First-principles data

With r2SCAN, we obtain for Mo2 O7 Sr1 in Pa-3 an enthalpy of formation of -2.42 eV/atom. With r2SCAN, we obtain for Be2 C3 W2 (0001) in P63/mmc a specific surface energy of 1.49 J m-2. With r2SCAN+rVV10, we obtain for Co1 Cu1 Ni1 S4 Sn1 in P21 an enthalpy of formation of -0.43 eV/atom. With r2SCAN, we obtain for Co1 Ge4 Mn3 in R3 a maximum local moment m_max of 2.88 μB, a volume magnetization μ0M of 0.90 T, an absolute value of the spin polarization at EF of 8 % and an E(lowest non-FM order) − E(FM) of 18 meV per magnetic atom. With r2SCAN, we obtain for Ni2CuC2 in P-3m1 a volumetric mass density of 7.41 g/cm3, an energy relative to competing phases of 271 meV per atom, a crystal binding energy relative to isolated atoms of 5.41 eV/atom and an electronic DOS g(EF) of 0.38 per eV per atom. With r2SCAN, we obtain for Ga5 Si1 in P4/mmm an enthalpy of formation of 0.15 eV/atom. With r2SCAN, we obtain for Mn2SnGe in P21 a mean atomic volume of 16.9 Å3/atom. With r2SCAN+rVV10, we obtain for In2 O5 Sn2 in P21/c a volumetric mass density of 6.68 g/cm3, an energy relative to competing phases of 53 meV per atom, a crystal binding energy relative to isolated atoms of 4.60 eV/atom and an electronic DOS g(EF) of 0.02 per eV per atom. Calculations on Fe4 Ge1 Sn1 Ta1 Ti1 in P4/mmm with r2SCAN yield a volumetric mass density of 9.77 g/cm3, a crystal binding energy relative to isolated atoms of 4.92 eV/atom and an electronic DOS g(EF) of 0.489 per eV per atom. Calculations on Gd1 In3 O6 in C2 with r2SCAN yield a volumetric mass density of 7.21 g/cm3, an energy relative to competing phases of 32 meV per atom and a crystal binding energy relative to isolated atoms of 5.12 eV/atom. Calculations on μ-W6Co7 with r2SCAN yield a bulk modulus K of 249 GPa. Calculations on Ge1 Hf1 O6 Zn2 in R3 with r2SCAN yield a volumetric mass density of 7.56 g/cm3, an energy relative to competing phases of 85 meV per atom and a crystal binding energy relative to isolated atoms of 5.31 eV/atom. Calculations on In1 Mn2 O6 W1 in P1 with r2SCAN+U yield a maximum local moment m_max of 4.13 μB, a volume magnetization μ0M of 0.00 T and an E(lowest non-FM order) − E(FM) of -27 meV per magnetic atom. With r2SCAN, we obtain for AlZr3N5 in P-6m2 a total magnetic moment per atom of 0.00 μ_B/atom. With r2SCAN, we obtain for UZrMo4 in R3m a mean atomic volume of 18.8 Å3/atom. Calculations on the (100) surface of LiPt2Al in P21 with r2SCAN yield a work function φ of 4.13 eV. With r2SCAN, we obtain for F7 In1 Pd2 in P-1 (remark: the magnetic order is undecided) a maximum local moment m_max of 1.39 μB, a volume magnetization μ0M of 0.04 T and an E(lowest non-FM order) − E(FM) of -95 meV per magnetic atom. Calculations on monoclinic CuO in C2/c with HSE06 yield a maximum local moment m_max of 0.70 μB and a volume magnetization μ0M of 0.00 T. In experiments on it, the ordered moment is 0.65 μB (for Cu). Calculations on Ti4MnInGa2 in P4/mmm with r2SCAN yield an enthalpy of formation of -0.34 eV/atom. With r2SCAN+U, we obtain for B2 Ba1 Cu2 O6 in I-42m a maximum local moment m_max of 0.67 μB, a volume magnetization μ0M of 0.00 T and an E(lowest non-FM order) − E(FM) of -10 meV per magnetic atom. Calculations on Ge1 O4 Ta1 in Fmm2 with r2SCAN yield a mean atomic volume of 12.5 Å3/atom. Calculations on As2 Ge1 S5 in P21/c with r2SCAN+rVV10 yield a total magnetic moment per atom of 0.00 μ_B/atom. Calculations on Ni1 Se5 Y2 Zn1 in P1 with r2SCAN+rVV10 yield an enthalpy of formation of -1.41 eV/atom. Calculations on ScIn3Se6 in Pmm2 with r2SCAN+rVV10 yield a mean atomic volume of 26.7 Å3/atom. Calculations on LaBiSnS5 in Pbam with r2SCAN+rVV10 yield an enthalpy of formation of -1.12 eV/atom. Calculations on SmBe2ScS5 in C2221 with r2SCAN+rVV10 yield a mean atomic volume of 20.0 Å3/atom. Calculations on Co1 Mo2 Ni1 Pt3 in C2/m with r2SCAN yield an enthalpy of formation of -0.25 eV/atom. With r2SCAN, we obtain for Fe1 Sn4 in P4/mmm a shear modulus G of 37 GPa and a Young's modulus of 91 GPa. Calculations on La2 Mn1 O6 Sr1 in Cmcm with HSE06 yield an enthalpy of formation of -2.87 eV/atom. Calculations on Ag1 F4 In1 in R-3m with GW (G₀W₀@HSE06) yield a computed energy band gap of 4.95 eV. With r2SCAN, we obtain for C1 P1 V3 in Pnma an enthalpy of formation of -0.75 eV/atom. With r2SCAN+U, we obtain for GaV2O5 in P-1 a bulk modulus K of 210 GPa.